DFT results

| Compound | Symmetry | Theory | Atomic volume [Å³ per atom] |
|---|---|---|---|
| rhombohedral SnGe2Si5 | #160 | r2SCAN | 22.4 |